Simulation summary

At the r2SCAN meta-GGA level, BaAl₂Si₂ (0 0 1) (Cmcm) (a half-occupied layer of Ba termination above Si) shows a direction-averaged surface stress (tensile positive) of 1.5 N/m.